DFT results

Task: estimate the transition-state theory on rev-vdW-DF2//r2SCAN+rVV10 result for SiHCl3 adsorbed on a-Al$_{2}$O$_{3}$ with a surface OH coverage of 7.2 per nm² (at a gas pressure of 10 Pa, in a 1.11 nm² simulation cell) (remark: not checked against measurements; includes a surface proton's move; one patch of a glass that a learned potential made; the slab has a lower form).
Answer: base-10 logarithm of the equilibrium fractional coverage of the intact adsorbate at 250 °C, without reactions -6.4

Task: estimate the ωB97M-V/SMD//B3LYP-D4 result for the first intermediate in the aqueous cleavage of the Si-O bond of Si(OSiH3)F2-OSiH3 (a cluster model of SiO2) by F⁻ with NH4⁺ (3 further explicit waters, etchant at 1 mol/L, its parts already together, associative path; at this point: adduct).
Answer: bond order (Wiberg) of the Si–O linkage to the departing fragment 0.66, partial charge on the central Si from IAO population analysis 1.99 e and q$_{IAO}$(leaving O) -1.01 e

Q: What does r²SCAN give for S in place of Si at the Σ = 5 (310) symmetric tilt grain boundary (tilt axis [001]) in fluorite CoSi$_{2}$ (most stable site, solute coverage of 1 atom per 0.89 nm²)?
A: The shortest S-Co distance from the solute is 2.16 Å, the shortest S-Si distance from the solute is 2.30 Å, the Bader partial charge of the S impurity atom is -1.23 e and the site volume of the S solute from Voronoi tessellation is 15.5 Å3.

Task: estimate the DD-PBE0 result for interstitial Cl in amorphous In-Ga-Zn oxide (In:Ga:Zn = 1:1:2) (at a site where it rests at charge -1 as a chloride ion, with Cl bonded to In at 2.59 Å, Zn at 2.71 Å, In at 2.90 Å, Fermi level at the conduction band minimum, against ½Cl2) (remark: a learned potential made the glass; not checked against measurements; one site in one model).
Answer: energy required to form the defect in charge state -1 -1.69 eV

Task: estimate the scalar-relativistic r2SCAN result for an isolated system of one neutral oxygen atom and one neutral phosphorus atom (μ < 0 if P is δ−, lowest-energy electronic solution found).
Answer: dipole at 0.35 Å internuclear separation -4.09 D, dipole at 0.4 Å internuclear separation -4.11 D, dipole at 0.45 Å internuclear separation -4.08 D, dipole at 0.5 Å internuclear separation -4.06 D, dipole at 0.6 Å internuclear separation -4.02 D and dipole at 0.7 Å internuclear separation -2.58 D

Task: estimate the optB88-vdW//r2SCAN+rVV10 result for H2 adsorbed on amorphous SiO2 with 4.1 OH per nm², carrying the product of O-H* + Mo(cht)(CO)3 → O-Mo(CO)3(cht·H)* (supercell area of 1.45 nm²) (remark: not checked against measurements; one patch of a glass that a learned potential made; the slab has a lower form).
Answer: energy change on adsorption of the intact molecule (negative if bound) -0.19 eV

Task: estimate the HSE06-D3(BJ) on r2SCAN+rVV10 geometries result for a stack of two oppositely oriented PtS$_{2}$ monolayers halfway between the AbC AcB and AbC BaC arrangements (under 8 GPa of vertical compressive stress, atomic planes lettered upward, capitals mark anions) (remark: not checked against measurements; sensitive to the layer spacing, which this method didn't relax).
Answer: relative stacking energy (enthalpy) with AbC AcB set to zero 93.40 meV per unit cell

Task: estimate the r2SCAN+rVV10 result for the reaction SnCl2(g) → SnCl2* (addition to dangling bonds; the Sn atom bridges the two sites) at neighbouring atoms of two dimers in one row (bare Ge and bare Ge) on clean Si(001)-(2×1) surface (surface supercell of 2.36 nm²) (remark: other bonds change too; the saddle covers only part of the step; the saddle may be that of another motion).
Answer: TS bond distance Sn-Ge, shorter of the two bonds formed in the reaction 2.72 Å, distance between Sn and Ge at the transition state, the longer of two bonds the reaction forms 3.90 Å and lower bound on the imaginary vibrational wavenumber of the transition state 43 cm⁻¹